Q: What does TASK give for C-on-O substitutional defect near the amorphous HfO2/amorphous InGaZn4O7 heterointerface (at a depth of 6.2 Å in amorphous InGaZn4O7 from interface 1) (remark: one site in one model; one charge is only metastable; the glass itself may hold the carrier; includes a wider rearrangement of the stack; an unsure charge correction; the same calculation in HSE06 missed its lab check)?
A: The Et − Ev (+6/+4), a-InGaZn4O7 is 2.36 eV.